Relaxed structures from a DFT study of the In vacancy at the P core of the perfect 60° dislocation in InP (F-43m)

They can include metastable forms and reference structures, such as a clean host or a free molecule. Learned potentials proposed many of the starting structures, and made any amorphous part.

The defect in the dipole's cell (In287P288, charge +2, net moment 1 μB), relaxed in r2SCAN:
575
Lattice="19.6787 -20.5315 -0.9592 23.5939 20.5315 0.4259 0 0 16.707" pbc="T T T"
P 25.755 -0.477 -0.329
P 23.928 -3.85 -0.072
P 12.476 -2.959 -0.101
In 19.059 -2.979 -0.096
In 26.344 -2.995 -0.058
P 16.706 -3.867 -0.037
P 21.709 -7.262 0.082
P 29.091 -7.188 0.131
In 16.924 -6.409 0.126
In 24.116 -6.411 0.069
P 31.585 -3.569 0.093
P 21.528 -17.544 0.189
In 23.979 -16.667 0.184
P 24.14 -14.1 0.199
In 26.579 -13.251 0.219
In 19.345 -13.25 0.231
P 19.38 -10.691 0.212
P 26.64 -10.668 0.174
In 21.78 -9.823 0.164
In 29.076 -9.799 0.217
In 31.522 -6.225 0.191
In 16.811 -16.695 0.251
P 16.954 -14.142 0.301
In 14.631 -9.899 0.318
P 14.584 -7.368 0.264
P 8.618 -4.051 0.302
In 34.221 -2.894 0.405
P 12.229 -10.685 0.494
In 9.605 -6.483 0.511
P 42.197 -0.474 0.565
In 37.491 0.439 0.606
P 35.019 -0.416 0.685
P 7.32 -7.462 0.827
P 38.001 2.965 0.755
In 8.879 0.377 0.942
In 33.449 4.057 0.932
In 35.844 7.319 0.866
In 5.282 -2.938 1.01
P 33.437 6.566 0.99
P 6.267 -0.508 1.068
In 1.386 0.447 1.081
P 31.093 3.169 1.066
In 30.989 10.571 1.114
P 9.225 2.929 1.176
In 28.639 7.302 1.176
P 28.583 9.822 1.212
In 11.786 3.64 1.309
P 11.776 6.267 1.27
P 26.289 6.392 1.307
In 14.193 7.212 1.328
P 14.209 9.824 1.259
P 21.47 9.8 1.345
In 16.646 10.671 1.326
In 23.867 10.675 1.31
P 23.93 13.233 1.349
P 16.733 13.255 1.325
In 26.317 14.128 1.311
In 26.434 3.85 1.363
P 19.1 6.378 1.392
In 21.506 7.239 1.374
In 19.181 14.093 1.363
P 19.436 16.656 1.426
P 26.505 16.683 1.399
In 21.903 17.541 1.425
P 24.09 2.941 1.477
P 16.839 2.95 1.473
In 19.252 3.819 1.487
P 14.865 -0.506 1.594
P 22.137 -0.472 1.737
P 29.323 -0.425 1.728
In 17.246 0.415 1.653
In 24.51 0.411 1.723
P 13.022 -3.96 1.861
P 20.266 -3.86 2.009
In 15.387 -2.996 1.971
In 22.653 -2.997 1.989
In 31.432 0.846 2.027
P 27.682 -3.806 2.066
In 30.129 -2.9 2.121
P 18.099 -7.279 2.222
P 25.372 -7.245 2.17
In 20.484 -6.413 2.162
In 27.798 -6.383 2.202
P 17.946 -17.585 2.327
In 20.361 -16.672 2.281
P 20.526 -14.113 2.313
In 22.94 -13.241 2.286
P 22.991 -10.675 2.256
P 30.278 -10.726 2.318
In 18.19 -9.831 2.299
In 25.411 -9.818 2.254
P 32.736 -7.163 2.304
In 13.282 -6.512 2.253
In 15.808 -13.257 2.397
P 15.811 -10.717 2.402
In 35.21 -6.39 2.451
P 35.414 -3.811 2.5
In 10.991 -9.822 2.552
P 10.893 -7.272 2.551
In 37.938 -2.993 2.561
P 38.595 -0.484 2.684
In 41.053 0.415 2.657
In 8.51 -3.085 2.799
In 34.066 0.675 2.815
In 6.205 -6.468 2.898
In 36.947 3.929 2.856
P 37.004 6.461 2.935
P 34.559 3.16 2.998
P 6.188 -3.93 3.115
In 5.056 0.43 3.139
In 32.26 7.341 3.106
P 9.546 -0.723 3.165
P 2.551 -0.446 3.154
P 5.496 2.977 3.225
In 29.914 4.025 3.169
P 29.865 6.534 3.249
P 32.211 9.853 3.185
In 7.986 3.797 3.257
P 8.104 6.38 3.269
In 10.565 7.188 3.347
In 13.006 10.745 3.333
In 27.415 10.689 3.31
P 13.13 2.869 3.444
P 15.447 6.375 3.44
In 25.095 7.255 3.399
P 17.856 9.808 3.424
P 25.04 9.804 3.392
In 20.275 10.662 3.435
P 27.421 13.228 3.391
In 22.771 14.105 3.448
P 27.64 2.995 3.456
In 15.555 3.796 3.535
P 22.715 6.376 3.466
In 17.871 7.235 3.473
P 20.358 13.228 3.455
P 23.021 16.661 3.523
In 25.435 17.592 3.516
In 13.586 0.322 3.616
P 20.496 2.952 3.594
In 22.88 3.822 3.554
P 18.497 -0.458 3.785
P 25.751 -0.48 3.843
In 20.889 0.411 3.793
In 28.074 0.486 3.777
In 18.973 -2.986 4.036
P 16.599 -3.882 4.077
P 23.925 -3.854 4.096
In 26.341 -2.998 4.116
In 24.111 -6.414 4.243
In 11.998 -3.178 4.223
In 21.777 -9.831 4.342
P 21.704 -7.269 4.257
P 29.093 -7.191 4.309
In 16.857 -6.423 4.281
P 31.59 -3.569 4.272
P 11.416 -0.742 4.334
P 21.526 -17.547 4.364
In 16.816 -16.702 4.425
In 23.977 -16.67 4.352
P 24.14 -14.103 4.373
In 19.347 -13.256 4.407
In 26.579 -13.254 4.387
P 19.376 -10.696 4.385
P 26.641 -10.67 4.35
In 29.078 -9.803 4.392
P 14.482 -7.304 4.369
In 31.524 -6.225 4.369
P 16.955 -14.148 4.472
In 14.592 -9.847 4.463
P 12.196 -10.656 4.624
In 34.232 -2.895 4.586
In 9.767 -6.609 4.745
P 42.187 -0.477 4.739
P 9.725 -4.114 4.751
In 37.502 0.436 4.784
P 7.375 -7.354 4.939
P 35.028 -0.416 4.862
P 38.003 2.964 4.93
In 35.837 7.343 5.021
In 33.451 4.05 5.113
In 5.273 -2.921 5.226
In 1.372 0.448 5.238
P 31.093 3.166 5.244
P 33.441 6.555 5.176
P 6.07 -0.461 5.303
In 8.594 0.392 5.279
In 28.648 7.325 5.348
In 30.989 10.66 5.274
P 9.219 2.901 5.354
P 14.207 9.829 5.44
P 28.599 9.851 5.381
In 11.791 3.626 5.503
In 26.437 3.86 5.538
P 11.772 6.26 5.457
P 26.298 6.404 5.482
In 14.188 7.219 5.511
P 21.472 9.802 5.524
In 16.644 10.675 5.507
In 23.868 10.676 5.489
P 23.926 13.233 5.533
P 16.729 13.257 5.507
In 19.175 14.093 5.549
In 26.309 14.138 5.495
P 19.106 6.384 5.57
In 21.511 7.242 5.553
P 19.42 16.656 5.614
P 26.489 16.689 5.62
In 21.879 17.541 5.623
P 24.094 2.945 5.653
P 16.847 2.958 5.652
In 19.26 3.823 5.667
P 14.879 -0.519 5.799
P 22.145 -0.469 5.909
P 29.319 -0.427 5.905
In 17.251 0.414 5.852
In 24.516 0.414 5.897
P 20.236 -3.856 6.138
In 22.632 -2.999 6.142
P 27.678 -3.809 6.24
In 15.466 -3.011 6.187
In 31.431 0.841 6.202
P 25.367 -7.248 6.345
In 20.459 -6.408 6.32
P 13.186 -4.044 6.328
In 30.125 -2.901 6.295
P 22.988 -10.683 6.434
In 25.407 -9.821 6.429
P 18.07 -7.276 6.371
In 27.794 -6.386 6.377
P 17.946 -17.582 6.509
In 20.365 -16.682 6.464
P 20.525 -14.12 6.491
In 22.942 -13.252 6.467
P 15.789 -10.706 6.538
P 30.278 -10.721 6.498
In 18.173 -9.829 6.463
P 32.737 -7.159 6.484
In 13.344 -6.557 6.519
In 15.798 -13.248 6.554
In 35.212 -6.385 6.635
P 35.423 -3.808 6.687
In 11.021 -9.909 6.763
P 10.977 -7.394 6.805
In 37.952 -2.99 6.76
In 41.069 0.414 6.846
P 38.605 -0.48 6.867
In 8.802 -3.157 6.971
In 34.066 0.672 6.991
In 36.943 3.941 7.024
In 6.271 -6.454 7.05
P 36.992 6.477 7.098
P 6.413 -3.92 7.213
P 34.56 3.157 7.179
In 29.911 4.026 7.344
In 32.246 7.356 7.273
P 32.202 9.869 7.339
P 9.573 -0.73 7.446
P 2.452 -0.439 7.354
In 4.893 0.481 7.35
P 5.478 2.997 7.411
In 7.982 3.811 7.43
P 8.1 6.389 7.443
P 29.858 6.536 7.423
In 10.562 7.195 7.524
In 27.434 10.708 7.484
In 13.005 10.75 7.513
P 13.128 2.848 7.642
P 27.637 2.997 7.632
P 15.446 6.374 7.618
P 22.728 6.389 7.643
In 17.872 7.237 7.649
In 25.107 7.268 7.575
P 17.857 9.81 7.602
P 25.059 9.818 7.568
In 20.277 10.663 7.614
P 20.358 13.228 7.637
P 27.474 13.249 7.552
In 22.773 14.103 7.634
In 15.559 3.796 7.713
In 22.892 3.835 7.731
P 23.005 16.659 7.721
In 25.41 17.583 7.727
P 20.509 2.965 7.773
In 13.662 0.323 7.869
P 18.543 -0.452 7.962
P 25.746 -0.478 8.023
In 20.921 0.426 7.971
In 28.07 0.486 7.954
In 19.051 -2.976 8.222
P 16.703 -3.886 8.268
P 23.912 -3.851 8.258
In 26.331 -2.997 8.285
P 21.687 -7.261 8.42
In 24.099 -6.412 8.413
P 31.583 -3.57 8.447
P 26.638 -10.669 8.526
In 21.766 -9.824 8.51
P 29.09 -7.192 8.485
In 16.893 -6.432 8.473
In 31.52 -6.225 8.547
In 12.124 -3.329 8.535
P 21.524 -17.55 8.556
In 16.808 -16.682 8.598
In 23.976 -16.68 8.557
P 16.94 -14.124 8.644
P 24.139 -14.11 8.561
In 26.576 -13.252 8.567
In 19.338 -13.249 8.576
P 19.362 -10.689 8.552
In 29.076 -9.804 8.571
P 14.553 -7.384 8.591
P 11.487 -0.853 8.586
In 14.622 -9.909 8.654
P 12.219 -10.696 8.843
In 34.221 -2.893 8.761
In 9.802 -6.642 8.94
P 42.186 -0.472 8.944
P 9.812 -4.148 9.049
P 35.028 -0.416 9.038
In 37.499 0.448 8.957
P 7.399 -7.36 9.111
P 37.998 2.978 9.101
In 35.841 7.313 9.215
In 5.394 -2.953 9.327
In 33.446 4.057 9.286
P 33.432 6.565 9.345
P 5.991 -0.444 9.449
In 8.438 0.412 9.426
P 31.091 3.169 9.42
In 31.001 10.655 9.447
In 1.369 0.445 9.477
P 9.187 2.895 9.525
In 28.65 7.331 9.526
P 11.767 6.258 9.633
P 14.208 9.828 9.618
P 28.606 9.856 9.558
In 11.767 3.625 9.688
In 26.44 3.865 9.716
P 19.114 6.396 9.746
P 26.301 6.409 9.661
In 14.186 7.217 9.69
In 21.52 7.252 9.73
P 21.485 9.812 9.7
In 16.647 10.676 9.686
In 23.883 10.686 9.664
P 23.96 13.243 9.707
P 16.735 13.26 9.687
In 19.183 14.098 9.733
In 26.353 14.136 9.658
P 16.858 2.966 9.83
P 24.097 2.951 9.833
In 19.268 3.837 9.843
P 19.451 16.66 9.811
P 26.588 16.685 9.777
In 21.927 17.537 9.849
P 14.973 -0.508 10.005
In 17.325 0.429 10.032
P 22.143 -0.464 10.101
P 29.319 -0.424 10.08
In 24.515 0.42 10.081
P 20.275 -3.852 10.335
In 22.661 -2.992 10.329
P 27.672 -3.805 10.412
In 15.577 -2.998 10.358
In 31.431 0.844 10.375
P 25.363 -7.243 10.515
In 20.477 -6.406 10.508
In 30.12 -2.899 10.47
In 20.355 -16.663 10.641
In 22.936 -13.238 10.641
P 22.983 -10.671 10.603
In 18.18 -9.834 10.648
In 25.404 -9.816 10.602
P 18.092 -7.282 10.567
In 27.79 -6.382 10.55
P 13.373 -4.148 10.579
P 17.938 -17.568 10.68
P 20.519 -14.104 10.663
In 15.8 -13.245 10.75
P 30.277 -10.728 10.676
P 32.734 -7.164 10.66
In 13.392 -6.649 10.724
P 15.794 -10.703 10.76
In 35.208 -6.389 10.81
P 35.408 -3.81 10.859
In 37.928 -2.985 10.923
In 11.025 -9.904 10.962
P 10.994 -7.386 11.025
P 38.589 -0.475 11.043
In 41.046 0.431 11.028
In 6.296 -6.483 11.231
In 8.794 -3.151 11.175
P 11.571 -0.979 11.174
In 34.065 0.676 11.164
In 36.946 3.934 11.209
P 36.999 6.466 11.292
P 6.437 -3.948 11.4
P 34.559 3.161 11.351
P 9.448 -0.687 11.501
In 29.914 4.031 11.521
In 32.25 7.36 11.451
P 32.206 9.875 11.521
P 2.526 -0.441 11.569
In 4.996 0.421 11.619
P 5.487 2.964 11.609
In 7.971 3.815 11.604
P 8.097 6.391 11.621
P 29.862 6.541 11.6
In 10.562 7.186 11.708
P 25.063 9.819 11.746
In 13.004 10.744 11.692
In 27.44 10.705 11.663
P 27.491 13.246 11.731
P 13.115 2.89 11.84
P 27.641 3.001 11.809
P 15.448 6.378 11.795
P 22.727 6.389 11.823
In 17.875 7.24 11.825
In 25.108 7.268 11.755
P 17.865 9.815 11.779
In 20.287 10.671 11.79
P 20.385 13.238 11.813
In 22.806 14.117 11.808
In 15.561 3.8 11.89
In 22.889 3.836 11.91
P 23.142 16.667 11.917
In 13.614 0.376 11.997
P 20.504 2.965 11.952
In 25.615 17.557 11.956
In 28.075 0.491 12.131
P 18.523 -0.454 12.179
P 25.754 -0.475 12.2
In 20.908 0.428 12.167
P 23.925 -3.848 12.448
In 19.095 -2.97 12.42
P 16.759 -3.895 12.456
In 12.139 -3.181 12.55
In 26.341 -2.994 12.468
P 21.705 -7.26 12.603
In 24.113 -6.409 12.593
P 31.58 -3.569 12.622
P 21.519 -17.533 12.726
In 23.973 -16.665 12.727
P 24.136 -14.098 12.731
In 26.575 -13.248 12.744
P 19.373 -10.688 12.736
P 26.636 -10.665 12.701
In 21.775 -9.822 12.691
In 29.073 -9.799 12.743
P 29.087 -7.187 12.658
In 16.911 -6.439 12.664
In 31.518 -6.224 12.721
In 16.809 -16.69 12.779
P 16.951 -14.137 12.824
In 19.343 -13.247 12.759
In 14.619 -9.877 12.874
P 14.55 -7.341 12.857
In 34.216 -2.892 12.938
P 12.222 -10.685 13.042
In 9.847 -6.522 13.143
P 42.185 -0.467 13.108
In 37.489 0.443 13.138
P 35.018 -0.414 13.215
P 7.44 -7.307 13.317
P 9.886 -3.995 13.29
P 37.999 2.969 13.284
In 35.846 7.32 13.402
In 33.449 4.056 13.462
P 33.439 6.564 13.519
In 1.366 0.464 13.643
P 31.093 3.17 13.595
In 31.024 10.698 13.626
In 5.777 -2.993 13.666
P 6.272 -0.465 13.682
In 8.788 0.413 13.736
P 9.212 2.951 13.695
In 28.663 7.344 13.704
P 28.629 9.874 13.737
P 11.774 6.257 13.82
P 26.312 6.417 13.838
P 14.209 9.821 13.796
In 23.886 10.689 13.84
In 26.381 14.154 13.836
In 11.773 3.624 13.923
In 26.446 3.871 13.892
P 19.102 6.38 13.923
In 14.189 7.208 13.875
In 21.509 7.245 13.907
P 21.485 9.809 13.876
In 16.646 10.671 13.862
P 16.735 13.256 13.859
P 23.982 13.251 13.882
In 19.182 14.096 13.897
P 16.829 2.949 14.012
P 24.103 2.954 14.008
In 19.249 3.817 14.023
P 19.435 16.66 13.96
P 26.843 16.684 14.033
In 21.9 17.543 13.962
P 14.809 -0.551 14.151
In 17.209 0.411 14.219
P 22.157 -0.465 14.276
P 29.319 -0.425 14.257
In 24.526 0.424 14.257
P 20.284 -3.853 14.54
In 15.612 -3 14.512
In 22.669 -2.993 14.519
P 27.677 -3.805 14.594
In 30.123 -2.899 14.649
In 31.428 0.846 14.557
P 25.369 -7.243 14.697
In 20.496 -6.406 14.689
In 27.794 -6.382 14.73
In 20.356 -16.664 14.82
P 20.523 -14.106 14.844
In 22.939 -13.238 14.819
P 22.988 -10.671 14.783
P 30.276 -10.714 14.849
In 18.195 -9.832 14.832
In 25.409 -9.817 14.783
P 18.114 -7.281 14.754
P 32.735 -7.159 14.834
P 13.322 -3.964 14.834
P 17.941 -17.575 14.859
In 15.809 -13.264 14.926
P 15.82 -10.727 14.934
In 13.34 -6.519 14.952
In 35.21 -6.387 14.982
P 35.413 -3.808 15.031
In 11.021 -9.868 15.146
In 37.937 -2.989 15.093
P 10.968 -7.332 15.231
P 38.591 -0.479 15.218
In 41.049 0.424 15.199
In 34.061 0.676 15.345
In 36.946 3.929 15.387
In 10.11 -2.761 15.529
P 34.558 3.16 15.529
P 37.004 6.46 15.471
P 10.356 -0.272 15.639
In 32.256 7.36 15.621
P 2.551 -0.439 15.702
In 5.044 0.437 15.743
In 29.916 4.031 15.696
P 32.211 9.877 15.697
P 5.497 2.982 15.766
In 7.989 3.823 15.792
P 8.101 6.399 15.799
P 29.866 6.542 15.778
In 27.426 10.672 15.84
P 6.678 -4.101 15.917
In 10.562 7.206 15.878
In 25.099 7.256 15.928
P 25.048 9.804 15.923
In 13.006 10.75 15.864
P 27.436 13.211 15.92
In 29.832 13.943 15.884
P 13.058 2.646 16.009
P 27.643 3 15.986
P 15.418 6.299 15.972
P 22.719 6.38 15.996
In 17.843 7.197 16.001
P 17.848 9.782 15.953
In 20.269 10.652 15.963
P 20.367 13.222 15.98
In 22.785 14.105 15.966
P 23.061 16.663 16.033
In 25.486 17.583 15.993
P 20.501 2.958 16.125
In 15.472 3.688 16.075
In 22.885 3.828 16.083
In 13.313 -0.061 16.191
P 18.513 -0.462 16.317
In 20.899 0.42 16.322
In 28.076 0.49 16.309
